First-principles data

Q: What does DFT (PBE) give for Heusler TiCo2Sn [Fm-3m] (remark: doubtful)?
A: The DOS within ~0.2 eV of EF is 0.323 states/eV per atom and the spin polarization P close to the Fermi level is 67.60 %.

Q: What does DFT (PBE) give for Ni2Cu3Al5 [#123] (sheared by +3% between the [001] and [100] axes)?
A: The DOS within ~0.2 eV of EF is 0.226 states/eV per atom, the total energy per atom referenced to zero strain is 3.512 meV per atom and the σ_shear is 3.034 GPa.